Simulation summary

We ran r2SCAN on ordered Zn0.5Cd0.5S0.5Se0.5 (I2_12_12_1) (remark: doubtful: it includes the strain energy of another functional's geometry) and found that its energy of mixing ΔE_mix (reference states: Cd2SSe and Zn2SSe, both in space group P-4m2) is 5.736 meV/atom.